transition-state theory on rev-vdW-DF2//r2SCAN+rVV10 (no better than guessing on published processes) predicts that the initial uptake of tricarbonyl(trimethylenemethane)ruthenium after the inhibitor acetic acid (100 Pa; a layer with a one-molecule gap in each cell wherever it stays) on pristine Ru(0001) compared to a-Al$_2$O$_3$ with a surface OH density of 7.2 per nm² (precursor partial pressure 10 Pa) (remark: this method missed its lab check on sticking probabilities; first steps on ideal surfaces, not a film's selectivity; one patch of a glass that a learned potential made; the slab has a lower form; this approach missed its lab check on selectivity; uptake on Al2O3 is rough; uptake on Ru(0001) is rough) has a log10 of the Ru(0001)/Al$_2$O$_3$ uptake rate ratio at 150 °C of -3.7, a log10 of the Ru(0001)/Al$_2$O$_3$ uptake rate ratio at 250 °C of -2.9 and a log10 of the Ru(0001)/Al$_2$O$_3$ uptake rate ratio at 350 °C of -2.4.